Simulation summary

LAK on r²SCAN geometries gives an O atom (bonded to 3 Ga; 3.87 Å from the defect) at an O vacancy (charge 0; the missing O was bonded to 2 In and 1 Ga; nearest metals In at 1.7 Å, In at 1.8 Å, Ga at 2.2 Å, Ga at 2.9 Å and In at 3.4 Å) in underdense amorphous InGaZnO4 of density 5.24 g/cm³ (remark: such values missed their lab check; a learned potential made the glass) a ¹⁷O QCC (C_Q) of 4.47 MHz.
transition-state theory on optB88-vdW//r²SCAN+rVV10 gives the reaction [C4H9O3P]H* + HfCp2Me2 → [C4H9O3P]Hf(C5H5)2Me* + CH4 (HfCp2Me2 = bis(cyclopentadienyl)dimethylhafnium) at a full inhibitor layer of butylphosphonic acid (bound by BuPO3H2 + OH* → PC4H10O3* + H2O; 3.4 per nm²) on amorphous SiO2 with 4.1 OH per nm² (1.45 nm² cell, gas at 10 Pa) (remark: not checked against measurements; one patch of a glass that a learned potential made; the slab has a lower form; with estimated vibrations) a log10 of the site-normalised net rate (s⁻¹) at 150 °C, parallel reactions not considered of 3.0, a log10 of the site-normalised net rate (s⁻¹) at 250 °C, parallel reactions not considered of 2.2 and a log10 of the site-normalised net rate (s⁻¹) at 350 °C, parallel reactions not considered of 1.6.